Computed values

Within DFT-r2SCAN, interstitial Ar in Ru (space group P63/mmc) (under 1 bar of Ar, if no compound forms) (remark: not checked against measurements; the small cell strains the interstitial, raising its energy) is found to have a log₁₀ c$_{eq}$ (dissolved Ar atoms per host atom, T = 100 °C) of -198.0, a log₁₀ c$_{eq}$ (dissolved Ar atoms per host atom, T = 400 °C) of -113.0 and a log₁₀ c$_{eq}$ (dissolved Ar atoms per host atom, T = 800 °C) of -73.5. An Ar$_\text{i}$ center in TiAl$_3$ (space group #139) (Ar displaces one Al atom and takes its lattice site, in equilibrium with Ar at 1 bar, neglecting compound formation) was studied in PBEsol on rescaled r²SCAN geometries (remark: not checked against measurements; the lowest interstitial has a host atom off its site, which may take a high barrier to reach; in the undisturbed crystal it would dissolve less, bind to vacancies much more strongly and perhaps move faster), where its log₁₀ c$_{eq}$ (dissolved Ar atoms per host atom, T = 100 °C) equals -115.6, its log₁₀ c$_{eq}$ (dissolved Ar atoms per host atom, T = 400 °C) equals -66.9 and its log₁₀ c$_{eq}$ (dissolved Ar atoms per host atom, T = 800 °C) equals -44.3.